CsCrTe2O8 [P-3]; r2SCAN; volume per atom: 18.0 Å^3/atom
Ca3Rh2In3 [P-62m]; r2SCAN; optical reflectivity R at 450 nm: 59 %; optical reflectivity R at 550 nm: 54 %; optical reflectivity R at 633 nm: 56 %; optical reflectivity R at 650 nm: 58 %